PET-MAD-S 1.6 (machine-learned potential) run on Al8Cu2PtRu (C222) (remark: without LO-TO splitting) finished: ω_max(Γ) = 353 cm^-1
r2SCAN meta-GGA run on CaCdPF (P4/nmm) (remark: doubtful) finished: hole effective mass (harmonic mean over directions) = 0.471 m_e
PBE+D3(BJ) run on Hf3ZrS8 (C2/m), +1.6% uniaxial strain along [001] finished: maximum first-shell S–neighbour separation r_max = 2.571 Å, average strain perpendicular to the loading direction = -0.272 %
DFT (PBEsol) run on thiospinel Co3S4, +0.75% (001) biaxial strain finished: crystal density = 5.256 g/cm3, avg. NN distance r_NN = 2.133 Å, shortest Co–neighbor distance in the first coordination shell = 2.096 Å, maximum first-shell Co–neighbour separation r_max = 2.232 Å, strain along the (001) plane normal = -0.788 % [measured: unstrained Co3S4 (linnaeite, spinel type, Fd-3m): density = 4.8772 g/cm³ (298 K, X-ray diffraction)]
PET-OMat-S (machine-learned potential) run on ScKN2I2 (P4/mbm) finished: bulk modulus K = 26 GPa
SevenNet-0 (machine-learned potential) run on ordered Ga0.5Al0.5N (R3m), +4.5% [11-20]/[1-100] shear strain finished: strain energy E_s = 8.023 meV atom⁻¹, shear stress = 5.115 GPa
DFT-LDA run on Sn4S5Se2Te (Cm), +2.25% biaxial strain in the (001) plane, other dimensions held finished: calculated energy gap = 0.00 eV
SevenNet-l3i5 (machine-learned potential) run on Al2GaInS5O (P1), +3% (001) biaxial strain finished: strain energy E_s = 12.59 meV atom⁻¹, mean biaxial stress (tension positive) = 3.253 GPa
r2SCAN+rVV10 run on ReSSe (P6_3mc) finished: N(E) within ~0.2 eV of E_F = 0.697 states/eV per atom
DFT (PBEsol) run on NiPtSi2 (P2_1), +1% (001) biaxial strain finished: maximum first-shell Pt–neighbour separation r_max = 2.867 Å, strain along the (001) plane normal = -1.339 %
DFT (PBE) run on LuScIn2N4 (Cm) (remark: doubtful) finished: hole effective mass (harmonic mean over directions) = 0.355 m_e
DFT (PBE) run on WMoO5 (Fmm2) finished: N(E) within ~0.4 eV of E_F = 0.397 states/eV per atom
DFT (PBE) run on ordered GeSe0.2Te0.8 (R3m) (remark: doubtful: it includes the strain energy of another functional's geometry) finished: ΔE_f = 0.02 eV atom⁻¹
PBE+D3(BJ) run on VPtS2Se2 (P2/m) finished: mean atomic volume = 18.7 Å3/atom
MACE-MPA-0 (machine-learned potential) run on Ru4SnSi3 (R3) finished: c44 = 87.29 GPa, ν_H = 0.263, longitudinal sound velocity v_l (polycrystalline) = 5.720 km s⁻¹, shear sound speed (polycrystalline) = 3.245 km s⁻¹, Θ_D (elastic) = 441.4 K
DFT (PBE) run on Ti3Zr4HfSi8 (Pm), +1.5% (001) biaxial strain finished: mean atomic volume = 17.0 Å3/atom
DFT (PBEsol) run on FeRu2LaO6 (R3) finished: N(E) within ~0.2 eV of E_F = 0.529 states/eV per atom, spin polarisation near the Fermi level = 68.64 %, highest spin magnetic moment among all atomic sites = 3.602 Bohr magnetons
DFT-LDA run on SnMg2PBr3 (P4/mmm) finished: ΔE_f = -1.01 eV atom⁻¹
PET-OMat-S (machine-learned potential) run on AlCo2Ce2As (P4mm) finished: c44 = 4.86 GPa
DFT-LDA run on InCuBr4 (C2/m) (remark: doubtful) finished: effective mass of electrons = 0.33 m_e
DFT (PBEsol) run on AgRbI2 (P-3m1), at 2 gigapascals finished: change in cell volume = -6.934 %
PBE+U run on NbTiSr2O6 (P4/mmm) finished: N(E) within ~0.2 eV of E_F = 0.201 states/eV per atom
DFT (PBE) run on WC (P6_3mc) finished: c13 = 218.7 GPa, c33 = 568.3 GPa, c44 = 37.26 GPa, ν_H = 0.388, longitudinal sound velocity v_l (polycrystalline) = 5.234 km s⁻¹, shear sound speed (polycrystalline) = 2.244 km s⁻¹ [measured: WC (P-6m2): Poisson's ratio = 0.22 (298 K), longitudinal speed of sound = 6.89 km/s (ultrasonic), transverse speed of sound = 3980 m/s]
PET-OMAD-S (machine-learned potential) run on GeSSe (Cc) finished: frequency of the lowest Γ-point optical mode (negative values denote imaginary frequencies) = 62.07 cm^-1